Calculated properties

compound  space group  case  functional  remark  near-Fermi-level density of states (DOS, window half-width ≈ 0.4 eV) [states/eV per atom]
Ti6Ni7Ga16  Fm-3m, no. 225  -  DFT (LDA)  -  0.442
PdAu  R-3m, no. 166  neutral interstitial H (H(i)), 32-atom simulation cell  DFT-PBEsol  -  0.586
Mg3Ni20B6  Fm-3m, no. 225  -  RPBE  doubtful  0.748
LaPd2Ga3  P6/mmm, no. 191  neutral Ga-on-Pd antisite (GaPd), 36-atom simulation cell  DFT-r2SCAN  -  0.356
ZrGa2-type TiAl2  -  neutral interstitial C (C(i)), 36-atom simulation cell  DFT (LDA)  -  0.466
RuPt  P4/mmm, no. 123  Ag substitutional on Ru (AgRu), 1-in-16 doping, with -1.6% equibiaxial strain parallel to (001)  DFT-r2SCAN  -  1.182
HfZr3C4  Pm-3m  -  rSCAN  -  0.132
Ta4Zn5  I4/mmm, no. 139  neutral Ta-on-Zn antisite (TaZn) (14-fold site), 27-atom simulation cell  DFT-PBE  -  0.535